crystal & symmetry & functional & remark & result \\
\hline
Fe$_5$GeSi$_2$ & Cmcm, No. 63 & DFT (r2SCAN) & - & largest site-resolved magnetic moment 2.92 μ_B; μ$_{0M}$ 0.00 T; modulus of the electron spin polarization P(E$_F$) 0.00 %; energy gain of the FM state over the most stable alternative spin configuration -9 meV per magnetic atom \\
KPb$_{14}$RuO$_{16}$ & P4mm, No. 99 & r2SCAN+rVV10 & the magnetic order is undecided & largest site-resolved magnetic moment 1.65 μ_B; μ$_{0M}$ 0.06 T \\
LaMoO$_4$ & C2/c, No. 15 & r2SCAN+U & - & largest site-resolved magnetic moment 0.48 μ_B; μ$_{0M}$ 0.00 T; energy gain of the FM state over the most stable alternative spin configuration -2 meV per magnetic atom \\
NbPd & Pnma, No. 62 & DFT (r2SCAN) & - & largest site-resolved magnetic moment 0.75 μ_B; μ$_{0M}$ 0.41 T; modulus of the electron spin polarization P(E$_F$) 46 %; energy gain of the FM state over the most stable alternative spin configuration 6 meV per magnetic atom \\